Calculated properties

1. 4H-SiC, Mg$_\text{Si}$-B$_\text{C}$ pair, on the quasi-cubic site of C and the quasi-cubic site of Si, net spin 1 μB at charge +2 and 2 μB at charge +1: DD-r2SCAN (remark: it has rearranged away from the named sites; one charge is never the lowest (negative U); the same atoms are lower as another defect; such values missed their lab check) reorganisation energy λ for q = +2, starting at the q = +1 equilibrium geometry 0.45 eV, dimensionless Huang–Rhys coupling constant S for the defect relaxing in charge state +2 from its charge +1 geometry 9.7, effective mode energy in charge state +2, one-dimensional +2/+1 configuration coordinate 40 meV, reorganisation energy λ for q = +1, starting at the q = +2 equilibrium geometry 0.48 eV, dimensionless Huang–Rhys coupling constant S for the defect relaxing in charge state +1 from its charge +2 geometry 10, effective mode energy in charge state +1, one-dimensional +2/+1 configuration coordinate 41 meV
2. baddeleyite-type HfO$_{2}$, V$_\text{O}$-Ba$_\text{Hf}$ pair, 3-fold Hf-coordinated O site, mean distance 2.08 Å, total magnetic moment 0 μB for q = 0 and 1 μB for q = -1: r²SCAN (remark: from an extrapolated curve; such values missed their lab check) reorganisation energy λ for q = -1, starting at the q = 0 equilibrium geometry 1.24 eV, dimensionless Huang–Rhys coupling constant S for the defect relaxing in charge state -1 from its charge 0 geometry 44